Simulation summary

According to PBEsol+DMFT, a neutral interstitial N atom in RuFeP2 in Pmc21 (32-atom cell) has a largest long-lived d-shell local moment in the paramagnetic state of 0.347 μB and a maximum instantaneous local moment of a d shell of 1.646 μB.
At the PBEsol+DMFT level, Mo substituting for Ge in GeBi2Te4 in R-3m (1 in 4) shows a largest long-lived d-shell local moment in the paramagnetic state of 2.913 μB and a maximum instantaneous local moment of a d shell of 3.159 μB.
At the PBEsol+DMFT level, substitutional Cr on the Ni site (site 1 of 2) in Ni3GeS4 in I-42m (1 in 12) shows a largest long-lived d-shell local moment in the paramagnetic state of 3.440 μB and a maximum instantaneous local moment of a d shell of 3.694 μB.
At the PBEsol+DMFT level, Al2V2O7 in C2/c shows a largest long-lived d-shell local moment in the paramagnetic state of 0.811 μB and a maximum instantaneous local moment of a d shell of 1.607 μB.